Simulation summary

crystal; symmetry; case; method; remark; result
Cd3 Hg3 Se1 Te5; #25; neutral V_Hg (site 3 of 3), 24-site supercell, all Δμ = 0 relative to the elemental phases; DFT-LDA; doubtful: it includes the strain energy of another functional's geometry; E_f 2.2 eV
In4 S3 Se5; #8; -; HSE06+D3(BJ); -; CBM effective mass 0.21 m_0